{"compound": "a-Al2O3 (7.2 OH/nm²)", "system": "C atom (in a molecule with no bond to the surface; bonded to H, 2 C and Ru; C-C 1.44 to 1.52 Å, C-Ru 2.15 Å; one of 4 alike) of intact adsorbed (benzene)(1,3-cyclohexadiene)ruthenium, coverage 0.90 per nm²", "method": "r²SCAN ΔSCF on r²SCAN+rVV10 geometries", "remark": "not checked against measurements; one small patch, and a learned potential made the glass; the surface is metastable, as it has a lower form", "core-level C 1s binding-energy shift (relative to C bonded to H, 2 C and Ru in gaseous Ru(C6H6)(chd), a mean over 4 such atoms) [eV]": -0.82, "initial-state part of the C 1s shift (relative to C bonded to H, 2 C and Ru in gaseous Ru(C6H6)(chd), a mean over 4 such atoms) [eV]": 0.08, "final-state (screening) part of the C 1s shift (relative to C bonded to H, 2 C and Ru in gaseous Ru(C6H6)(chd), a mean over 4 such atoms) [eV]": -0.90}
{"compound": "amorphous SiO2 with 4.1 Si-CH3 per nm²", "system": "C atom (in C7H6O; bonded to H and 2 C; one of 5 alike) of reacted benzaldehyde (turned into C8H9O (with CH3 from the slab, on Si)), coverage 0.69 per nm²", "method": "r²SCAN ΔSCF on r²SCAN+rVV10 geometries", "remark": "not checked against measurements; one small patch, and a learned potential made the glass; other products may be lower", "core-level C 1s binding-energy shift (relative to C bonded to H and 2 C in gaseous benzaldehyde, a mean over 5 such atoms) [eV]": -1.60, "initial-state part of the C 1s shift (relative to C bonded to H and 2 C in gaseous benzaldehyde, a mean over 5 such atoms) [eV]": -0.94, "final-state (screening) part of the C 1s shift (relative to C bonded to H and 2 C in gaseous benzaldehyde, a mean over 5 such atoms) [eV]": -0.66}
{"compound": "SiO2/4H-SiC structure (polar faces) after nitridation", "system": "C atom (bonded to 1 H at 1.11 Å and 3 Si at 1.87 to 1.93 Å; bonded to the added H; 0.9 Å into the 4H-SiC from the interface at the Si face (0001) of 4H-SiC) at interstitial H (charge +1; 2.0 Å into the 4H-SiC from the interface at the Si face (0001) of 4H-SiC) in a stack", "method": "PBEsol ΔSCF on HSE06 geometries", "remark": "atoms' shifts narrowly missed their lab check; one small model of the interface", "C 1s core-level shift (CLS) referenced to the average binding energy inside the 4H-SiC with the defect absent [eV]": 0.98, "C 1s core-level shift in the initial-state approximation, relative to the average for atoms inside the 4H-SiC in the absence of the defect [eV]": 0.95, "final-state contribution to the C 1s core-level shift relative to the mean line inside defect-free 4H-SiC [eV]": 0.03}
{"compound": "Ru(0001), with a full layer of H in fcc hollows", "system": "C atom (in a molecule with no bond to the surface; bonded to 3 H and In; one of 3 alike) of intact adsorbed InMe3, coverage 0.99 per nm²", "method": "r²SCAN ΔSCF on r²SCAN+rVV10 geometries", "remark": "not checked against measurements", "ΔBE(C 1s) vs. C bonded to 3 H and In in InMe3(g) (adsorbate-free surface work function added) [eV]": -1.70, "initial-state part of the C 1s shift (relative to C bonded to 3 H and In in gaseous InMe3, after adding the adsorbate-free surface's work function) [eV]": 0.05, "final-state (screening) part of the C 1s shift (relative to C bonded to 3 H and In in gaseous InMe3, after adding the adsorbate-free surface's work function) [eV]": -1.75}
{"compound": "clean monoclinic HfO2(-111) surface", "system": "C atom (bonded to 3 H and S) of intact adsorbed MeSH, coverage 0.76 per nm²", "method": "r²SCAN ΔSCF on r²SCAN+rVV10 geometries", "remark": "not checked against measurements; at best metastable, as a reacted form is lower", "core-level C 1s binding-energy shift (relative to C bonded to 3 H and S in gaseous MeSH) [eV]": -0.65, "initial-state part of the C 1s shift (relative to C bonded to 3 H and S in gaseous MeSH) [eV]": 0.83, "final-state (screening) part of the C 1s shift (relative to C bonded to 3 H and S in gaseous MeSH) [eV]": -1.48}
{"compound": "bare Si(111), with adatoms and rest atoms (2×2)", "system": "C atom (in C2H4O2; bonded to 2 O and C, and to Si of the surface) of reacted acetic acid (inserted into a surface Si-Si bond), coverage 0.65 per nm²", "method": "PBEsol ΔSCF on r²SCAN+rVV10 geometries", "remark": "not checked against measurements; the real surface's full reconstruction is left out; other products may be lower", "C 1s core-electron binding energy shift (ΔCEBE) relative to C bound to 2 O and C in an isolated AcOH molecule [eV]": -3.42}
{"compound": "fluorinated wurtzite ZnO(10-10) slab, 11.9 F per nm²", "system": "C atom (bonded to 3 H and N; one of 2 alike) of intact adsorbed SiMe3(NMe2), coverage 0.75 per nm²", "method": "PBEsol ΔSCF on r²SCAN+rVV10 geometries", "remark": "not checked against measurements; the surface is metastable, as it has a lower form; a bond of the surface opens", "C 1s core-level shift relative to C bonded to 3 H and one N in gas-phase SiMe3(NMe2) [eV]": 0.92}
{"compound": "bare Si0.5Ge0.5(100), with buckled dimers (p(2×2))", "system": "C atom (bonded to H and 2 C; C-C 1.38 to 1.43 Å) of intact adsorbed Ru(EtCp)2, coverage 0.82 per nm²", "method": "HSE06 ΔSCF on r²SCAN+rVV10 geometries", "remark": "not checked against measurements; one random arrangement of the alloy; partly dissociated, with a bond stretched by over 18%; less sure, as electrons probably drifted into a level that the hole pulls down", "core-level C 1s binding-energy shift (relative to C bonded to H, 2 C and Ru in gaseous Ru(EtCp)2, 1.43, 1.43 and 2.18 Å from its heavy neighbours) [eV]": -0.78}
{"compound": "clean NiSi(010) surface (indexed in Pnma with b as the shortest axis)", "system": "C atom (bonded to H, 2 C and Ru, and to Ni of the surface) of intact adsorbed RuCp2, coverage 0.89 per nm²", "method": "PBEsol ΔSCF on r²SCAN+rVV10 geometries", "remark": "not checked against measurements; the thin slab distorts; the surface is metastable, as it has a lower form; partly dissociated, with a bond stretched by over 18%", "E_B(C 1s) + Φ(adsorbate-free surface) − E_B(C 1s, C bonded to H, 2 C and Ru in RuCp2 gas) [eV]": -0.69}
{"compound": "bare TiN (100) substrate", "system": "C atom (in C10H24N3W; bonded to N and 3 C; one of 2 alike) of the adsorbed product of the step W(NtBu)2(NMe2)2 → W(NtBu)2(NMe2)* + NMe2*, coverage 0.86 per nm²", "method": "r²SCAN ΔSCF on r²SCAN+rVV10 geometries", "remark": "not checked against measurements; the product may have lower forms; the hole is probably overscreened in this small cell; a charge-transfer final state, so the main line may lie higher", "core-level C 1s binding-energy shift (relative to C bonded to N and 3 C in gaseous W(NtBu)2(NMe2)2, after adding the adsorbate-free surface's work function) [eV]": -1.50, "final-state (screening) part of the C 1s shift (relative to C bonded to N and 3 C in gaseous W(NtBu)2(NMe2)2, after adding the adsorbate-free surface's work function) [eV]": -1.44}
{"compound": "bare Co(0001) slab", "system": "C atom (bonded to H, C and N; one of 2 alike) of intact adsorbed 1,3-dimethylimidazol-2-ylidene, coverage 1.19 per nm²", "method": "r²SCAN ΔSCF on r²SCAN+rVV10 geometries", "remark": "not checked against measurements; the hole is probably overscreened in this small cell; a charge-transfer final state, so the main line may lie higher", "core-level C 1s binding-energy shift (relative to C bonded to H, C and N in gaseous IMe, after adding the adsorbate-free surface's work function) [eV]": 0.09, "final-state (screening) part of the C 1s shift (relative to C bonded to H, C and N in gaseous IMe, after adding the adsorbate-free surface's work function) [eV]": -1.97}
{"compound": "adsorbate-free hexagonal La2O3(0001)", "system": "C atom (in C5H7O2; bonded to H and 2 C) of reacted acetylacetone (enol) (split into C5H7O2 (on La) and H (on O)), coverage 0.83 per nm²", "method": "PBEsol ΔSCF on r²SCAN+rVV10 geometries", "remark": "not checked against measurements; other products may be lower; a little less sure, as it converged slowly", "C 1s core-electron binding energy shift (ΔCEBE) from the C whose bonded neighbours are H and 2 C in gas-phase H(acac) [eV]": -1.16}
{"compound": "hydroxylated bixbyite Y2O3(111) surface with 3.1 bridging OH groups per nm²", "system": "C atom (in C2H5Zn; bonded to 2 H, C and Zn) of the adsorbed product of the step O-H* + ZnEt2 → O-ZnEt* + C2H6, coverage 0.52 per nm²", "method": "HSE06 ΔSCF on r²SCAN+rVV10 geometries", "remark": "not checked against measurements; the product may have lower forms", "CLS of C 1s relative to C bonded to 2 H, C and Zn in diethylzinc vapour [eV]": -1.42}
{"compound": "hydroxylated (010) surface of β-Ga2O3 with OH densities of 5.8 nm⁻² (terminal) and 5.8 nm⁻² (bridging)", "system": "C atom (in C5H7O2; bonded to 3 H and C; 2.8 Å above the adsorbate-free surface's top heavy atom) of reacted acetylacetone (enol) (split into C5H7O2 (on Ga) and H (on O)), coverage 0.73 per nm²", "method": "PBEsol ΔSCF on r²SCAN+rVV10 geometries", "remark": "not checked against measurements; other products may be lower", "C 1s core-level shift (CLS) referenced to the C atom bonded to 3 H and one C, 1.49 Å from the adjacent heavy atom, in an isolated acetylacetone molecule [eV]": -0.63}
{"compound": "hydroxylated monoclinic ZrO2(-111), with 4.5 bridging OH per nm²", "system": "C atom (bonded to 3 H and C; one of 2 alike) of intact adsorbed AlMe2(OiPr), coverage 0.75 per nm²", "method": "HSE06 ΔSCF on r²SCAN+rVV10 geometries", "remark": "not checked against measurements; a bond of the surface opens", "C 1s core-level shift (CLS) referenced to the C atom with 3 H and one C as neighbors in an isolated AlMe2(OiPr) molecule [eV]": -1.00}
{"compound": "bare W(110) slab", "system": "C atom (in C2H6N; bonded to 3 H and N; one of 2 alike) of the adsorbed product of the step Hf(NMe2)4 → Hf(NMe2)3* + NMe2*, coverage 0.88 per nm²", "method": "r²SCAN ΔSCF on r²SCAN+rVV10 geometries", "remark": "not checked against measurements; the product may have lower forms", "core-level C 1s binding-energy shift (relative to C bonded to 3 H and N in gaseous Hf(NMe2)4, a mean over 8 such atoms, after adding the adsorbate-free surface's work function) [eV]": -0.64, "initial-state part of the C 1s shift (relative to C bonded to 3 H and N in gaseous Hf(NMe2)4, a mean over 8 such atoms, after adding the adsorbate-free surface's work function) [eV]": 1.83, "final-state (screening) part of the C 1s shift (relative to C bonded to 3 H and N in gaseous Hf(NMe2)4, a mean over 8 such atoms, after adding the adsorbate-free surface's work function) [eV]": -2.47}
{"compound": "bare Pt(111) slab", "system": "C atom (in CH3; bonded to 3 H, and to Pt of the surface; one of 2 alike) of reacted InMe3 (split into CH3In (on Pt) and 2 × CH3 (on Pt)), coverage 0.94 per nm²", "method": "PBEsol ΔSCF on r²SCAN+rVV10 geometries", "remark": "not checked against measurements; other products may be lower", "ΔBE(C 1s) vs. C bonded to 3 H and In in InMe3(g) (adsorbate-free surface work function added) [eV]": -0.56}
{"compound": "bare Ir(111) slab", "system": "C atom (bonded to 2 H, N and C; C-N 1.46 Å, C-C 1.52 Å) of intact adsorbed Zr(NEtMe)4, coverage 0.63 per nm²", "method": "PBEsol ΔSCF on r²SCAN+rVV10 geometries", "remark": "not checked against measurements", "core-level C 1s binding-energy shift (relative to C bonded to 2 H, N and C in gaseous Zr(NEtMe)4, after adding the adsorbate-free surface's work function) [eV]": -0.42}
{"compound": "4H-SiC", "system": "Sc incorporated on the Si sublattice complexed with a C antisite on the Si site (Sc(Si)–C(Si)), 4H polytype, charge -1, on the Si site with 4 C at 1.88 to 1.89 Å, atom: C with 3 Si at 1.82 to 1.83 Å and 1 Sc at 2.12 Å, 2.1 Å from the defect", "method": "PBEsol ΔSCF on r²SCAN geometries", "remark": "such values missed their lab check", "C 1s binding energy shift with respect to the corresponding site in the pristine bulk [eV]": -1.35, "ΔE_B(C 1s) relative to the perfect-crystal C site average [eV]": -1.38}
{"compound": "bare β-Si3N4(10-10)", "system": "C atom (bonded to 3 H and Si; C-Si 1.84 Å; one of 2 alike) of intact adsorbed SiMe3(NMe2), coverage 0.76 per nm²", "method": "HSE06 ΔSCF on r²SCAN+rVV10 geometries", "remark": "not checked against measurements; a bond of the surface opens", "C 1s core-level shift relative to C bonded to 3 H and one Si in gas-phase SiMe3(NMe2) [eV]": 0.28}
{"compound": "Ge(100)-(2×1) slab with one OH at the same end of every dimer in a row and one H at the opposite end", "system": "C atom (in C2H5; bonded to 3 H and C) of reacted ZnEt2 (split into C2H6OZn (with OH from the slab, on O) and C2H5 (on Ge)), coverage 0.78 per nm²", "method": "r²SCAN ΔSCF on r²SCAN+rVV10 geometries", "remark": "not checked against measurements; other products may be lower", "C 1s chemical shift with respect to C bonded to 3 H and C in diethylzinc vapor [eV]": -1.18, "initial-state part of the C 1s shift (relative to C bonded to 3 H and C in gaseous ZnEt2) [eV]": 0.44, "screening part of the C 1s XPS binding-energy shift relative to C bonded to 3 H and one C in gas-phase DEZ [eV]": -1.62}
{"compound": "bare Mo(110) slab", "system": "C atom (bonded to 3 H and C, and to Mo of the surface) of intact adsorbed Ta(NtBu)(NEt2)3, coverage 0.65 per nm²", "method": "r²SCAN ΔSCF on r²SCAN+rVV10 geometries", "remark": "not checked against measurements", "core-level C 1s binding-energy shift (relative to C bonded to 3 H and C in gaseous Ta(NtBu)(NEt2)3, a mean over 6 such atoms, after adding the adsorbate-free surface's work function) [eV]": -0.83, "initial-state part of the C 1s shift (relative to C bonded to 3 H and C in gaseous Ta(NtBu)(NEt2)3, a mean over 6 such atoms, after adding the adsorbate-free surface's work function) [eV]": 1.96, "final-state (screening) part of the C 1s shift (relative to C bonded to 3 H and C in gaseous Ta(NtBu)(NEt2)3, a mean over 6 such atoms, after adding the adsorbate-free surface's work function) [eV]": -2.79}
{"compound": "diamond (C)", "system": "Ir at a substitutional site (Ir(C)), charge +1, atom: C with 3 C at 1.51 Å and 1 Ir at 1.83 Å, 1.8 Å from the defect", "method": "HSE06 ΔSCF on r²SCAN geometries", "remark": "such values missed their lab check; one k-point can split like atoms by about 0.3 eV", "C 1s core-level shift (CLS) referenced to the ideal bulk crystal [eV]": 0.45}
{"compound": "bare Al(111) slab", "system": "C atom (bonded to 3 H and C; one of 4 alike) of intact adsorbed Si(OEt)4, coverage 0.91 per nm²", "method": "r²SCAN ΔSCF on r²SCAN+rVV10 geometries", "remark": "not checked against measurements; the hole is probably overscreened in this small cell; a charge-transfer final state, so the main line may lie higher", "core-level C 1s binding-energy shift (relative to C bonded to 3 H and C in gaseous Si(OEt)4, after adding the adsorbate-free surface's work function) [eV]": 0.11, "final-state (screening) part of the C 1s shift (relative to C bonded to 3 H and C in gaseous Si(OEt)4, after adding the adsorbate-free surface's work function) [eV]": -1.14}